[SCAN] PbS3Zr (P4mm, tetragonal) (remark: doubtful): hole effective mass (harmonic mean over directions) = 0.617 m_0
[PBE] Fe6TeSe5 (R3), at 2 GPa: largest single-site spin moment (m_max) = 2.721 Bohr magnetons
[HSE06] YInO3 (yttrium indium oxide) (R3c, rhombohedral): calculated minimum direct band gap = 4.258 eV
[rVV10] Sn3TiS5Se3 (P3m1): average electron effective mass = 0.73 m_0
[r2SCAN] alpha-iron(III) fluoride, -1.5% isotropic strain within the (0001) plane: largest single-site spin moment (m_max) = 4.200 Bohr magnetons [experimental value: unstrained FeF3 (rhombohedral, R-3c): ordered moment = 4.45 μB (for Fe, neutron diffraction)]
[PBEsol] Ag2CeGa2 (I4/mmm, tetragonal): crystal density = 8.404 g cm⁻³, mean nearest-neighbor separation = 2.649 angstrom, lattice constant a = 4.301 angstrom, lattice parameter c = 10.58 angstrom, mean distance d_avg of the 4 nearest atoms from the Ag site = 2.592 angstrom
[PBE] wurtzite GaN (P63mc), on the lattice of AlN: ε(0) = 9.4 [experimental value: unstrained GaN (hexagonal, P63mc): static permittivity = 9 (298 K)]
[PBE] As6Ga3In4P (R3m, rhombohedral), -1.5% strain applied along the [0001] axis: V/N = 26.4 A^3/atom